Formula  Space group  Case  Functional  Remark  Result
SSb₄Te₅  -  neutral V_{Sb} center (site 3 of 4) in a sheet, 20-atom simulation cell  rev-vdW-DF2  doubtful  electron work function 5.36 eV
Co₃Ni₃Si₆Zr  Cmm2  -  LAK  -  theoretical electronic band gap 0.00 eV
CaK₂O₄Sn  P2/m  -  r2SCAN  -  unit-cell edge length a 5.836 angstrom; unit-cell parameter b 3.333 angstrom; lattice constant c 6.429 angstrom
Cr3GaHfSe8  R3m  neutral Se vacancy (next to 3 Cr), 26-atom cell  r²SCAN+rVV10  doubtful: the moment doesn't fit the electron count, so bands are partly filled on this k-mesh  net spin magnetisation per cell 19.86 μ_B; highest spin moment of any atom 3.422 μ_B
L12 Ni3Sn  Pm-3m  As substituting for Sn, 1 in 8  LDA  -  average DOS within approximately ±0.4 eV of the Fermi level 0.733 states/eV per atom
InAl3As3Sb  Pm  Be substituting for Al (next to 4 As), 1 in 12  HSE06  -  theoretical widest DOS gap near the Fermi level EF 1.357 eV; theoretical E_LUMO − E_HOMO 0.000 eV
InSb₂Te₄  R3̄m  -  r2SCAN  -  average DOS within approximately ±0.2 eV of the Fermi level 0.421 states/eV per atom
Mo₇V₂  P3̄m1  neutral Vac_{V} center, 36-atom simulation cell  r2SCAN  -  mean outward displacement of first-shell atoms from the defect site -0.011 angstrom; max. displacement of host atoms 0.022 angstrom